ordered WS1.75Se0.25 in P3m1; GFN1-xTB (tight binding); calculated lowest direct band-gap energy E_dir 1.494 eV
InAl2GaS6 in R3, (11-20) in-plane biaxial strain of +2.4%; revPBE; m_e* 0.16 m0
Ba2SnPbO6 in P4/mmm, P4/mmm order with 33% unlike pairs; MACE-MPA-0 (machine-learned potential); configurational energy (Fm-3m ordering taken as zero) 4.305 meV/atom
Zn4TeO7 in F-43m; SevenNet-l3i5 (machine-learned potential) (remark: without LO-TO splitting); highest Γ-point phonon frequency 633 cm⁻¹
In2Al5As5Sb2 in R3m, (0001) in-plane biaxial strain of +1%; DFT-PBE; relative change in the (0001) interplanar spacing -0.500 %
ordered Sn1.5Si1.5N4 in Pm, (010) in-plane biaxial strain of -1.2%; DFT (LDA) (remark: doubtful); m_h* (harmonic average over directions) 2.418 m0
ordered Sr0.5Ca0.5O in R-3m; MACE-MPA-0 (machine-learned potential); Hill-averaged shear modulus G_H 61.92 GPa; isotropic Young's modulus in the Voigt–Reuss–Hill (VRH) scheme 151.9 GPa; elastic constant C11 172.9 GPa; elastic constant C12 52.98 GPa; elastic constant C13 49.69 GPa; elastic constant C33 181.4 GPa
PtCuAl in I4mm; DFT-PBE; density of states within about 0.2 eV of the Fermi energy 0.357 states/eV per atom; average Fermi velocity 8.537 10⁵ m/s
ordered Mg3P0.5As1.5 in R-3m; SevenNet-0 (machine-learned potential); volume per atom 23.6 Å^3/atom
GaBP2 in P-4m2; DFT-r2SCAN (remark: without LO-TO splitting); highest Γ-point phonon frequency 680 cm⁻¹
Ge2SbScSe5, nanosheet; DFT-HSE06 (remark: doubtful); valence band maximum below the vacuum level 4.93 eV
TaSiC2 in P6_3mc; LAK; density of states within about 0.4 eV of the Fermi energy 0.296 states/eV per atom
BaSrF2Cl2 in Imma; DFT-r2SCAN; cell length a 6.034 Å; b 6.076 Å; c-axis length 14.19 Å; ρ 4.263 g/cc; mean distance to the closest neighbouring atom 2.745 Å; smallest first-neighbour distance of chlorine 3.143 Å
beta-sodium thioantimonate, at 2 GPa; DFT-PBE; m_e* 0.80 m0
K2PtC2 in P-3m1, (11-20) in-plane biaxial strain of +3%; DFT-PBEsol; lowest q = 0 optical phonon frequency ν_opt (minus sign if imaginary) 54.50 cm⁻¹
rutile-type ruthenium oxide; DFT-r2SCAN; density of states within about 0.2 eV of the Fermi energy 0.485 states/eV per atom